{"compound": "Ag8Pd", "space_group": "I4/mmm, #139", "method": "r²SCAN+rVV10", "cell volume per atom [Å³ per atom]": 17}
{"compound": "AlGa2TlAs4", "space_group": "I-42m, #121", "method": "WC", "remark": "doubtful: the gap is so narrow that the bands may be crossed or inverted", "calculated bandgap [eV]": 0.1}
{"compound": "NaHClF", "space_group": "Pmn2_1, #31", "method": "r²SCAN", "remark": "doubtful: two programs disagree under PBEsol", "Γ-point frequency of the computational cell's topmost phonon branch [cm^-1]": 2507}
{"compound": "In3WTi4", "space_group": "P4/mmm, #123", "method": "TPSS", "remark": "doubtful: it includes the strain energy of another functional's geometry", "heat of formation [eV/atom]": -0.2}
{"compound": "GaPdHf", "space_group": "P-6m2, #187", "method": "GGA-PBEsol", "DOS within ~0.2 eV of E_F [states/eV per atom]": 0.588, "average v_F [10⁵ m/s]": 4.697}
{"compound": "PtHfSSe3", "space_group": "Pm, #6", "method": "optB88-vdW", "cell volume per atom [Å³ per atom]": 23}
{"compound": "Ba2CN2Br2", "space_group": "C2/m, #12", "system": "ε_biax = -0.5% in the (001) plane", "method": "r²SCAN+D4", "cell volume per atom [Å³ per atom]": 26}
{"compound": "RbAg2H2F", "space_group": "I4/mmm", "system": "on the lattice of RbK2H2F", "method": "GGA-PBEsol", "remark": "without LO-TO splitting", "highest-frequency Γ mode without LO–TO splitting [cm^-1]": 1678}
{"compound": "Mg2BaN2", "space_group": "P-3m1, #164", "system": "at p = 12 GPa", "method": "PET-OMat-S+D3(BJ) (machine-learned potential)", "average lattice thermal conductivity at 300 K [W/m·K]": 9.631, "lattice thermal conductivity κ_⊥ (normal to c) at 300 K [W/m·K]": 10.98, "lattice thermal conductivity parallel to c (300 K) [W/m·K]": 6.939, "orientation-averaged phonon thermal conductivity at 300 K for isotopically pure material [W/m·K]": 9.843}
{"compound": "Ga2Au2YSr", "space_group": "P-3m1, #164", "method": "PET-OMat-S (machine-learned potential)", "elastic stiffness coefficient c44 [GPa]": 20.25, "ν (Hill average)": 0.294, "longitudinal acoustic velocity (polycrystalline average) [km s⁻¹]": 3.438, "transverse sound velocity v_t of the polycrystalline aggregate [km s⁻¹]": 1.856, "Debye temperature from elastic constants [K]": 215.7}
{"compound": "SnMg4S5", "space_group": "Immm, #71", "method": "r²SCAN", "lowest ω_opt(Γ) (< 0 if imaginary) [cm^-1]": 73.71}
{"compound": "AlKSi", "space_group": "P-6m2, #187", "method": "r²SCAN0", "calculated bandgap [eV]": 1.3}